Simulation summary

1. CrSbS2 (space group Pc, no. 7): r2SCAN+rVV10 nearest neighbours (Cr–S) 2.36 Å, nearest neighbours (Sb–S) 2.63 Å
2. Ba3Ag2In9 (space group Immm, no. 71): r2SCAN nearest neighbours (Ag–In) 2.91 Å, nearest neighbours (In–In) 2.96 Å, nearest neighbours (Ba–Ag) 3.55 Å, nearest neighbours (Ba–In) 3.55 Å
3. Pb2V3O9 (space group P1): r2SCAN+U nearest neighbours (V–O) 1.65 Å, nearest neighbours (Pb–O) 2.36 Å
4. Hf3PdN (space group Cmcm): r2SCAN nearest neighbours (Hf–N) 2.25 Å, nearest neighbours (Hf–Pd) 2.75 Å
5. Ra(OH)Cl·2H2O (space group P4/nmm, no. 129): r2SCAN+rVV10 nearest neighbours (O–H) 0.96 Å, nearest neighbours (Ra–O) 2.83 Å, nearest neighbours (Ra–Cl) 3.28 Å
6. K2TlCu3F12 (space group C2/m, no. 12): r2SCAN nearest neighbours (Cu–F) 1.86 Å, nearest neighbours (Tl–F) 2.04 Å, nearest neighbours (K–F) 2.57 Å
7. Cu5Au2Zn5 (space group C2/m, no. 12): r2SCAN nearest neighbours (Cu–Zn) 2.52 Å, nearest neighbours (Cu–Cu) 2.58 Å, nearest neighbours (Au–Zn) 2.65 Å
8. Na3UGe2Te6 (space group C2/m, no. 12): r2SCAN+rVV10 nearest neighbours (U–Te) 2.99 Å, nearest neighbours (Ge–Te) 3.00 Å, nearest neighbours (Na–Te) 3.21 Å
9. KH2F4 (space group P-1, no. 2): r2SCAN+rVV10 nearest neighbours (H–F) 0.98 Å, nearest neighbours (K–F) 2.69 Å
10. CuPtAsSe2 (space group Cmc21, no. 36): r2SCAN nearest neighbours (Cu–Se) 2.36 Å, nearest neighbours (As–Se) 2.43 Å, nearest neighbours (Pt–As) 2.49 Å
11. C12H13ClN2OS (space group P-1): r2SCAN+rVV10 nearest neighbours (C–Cl) 1.74 Å
12. Pd4Ga (space group Fdd2): r2SCAN nearest neighbours (Pd–Ga) 2.56 Å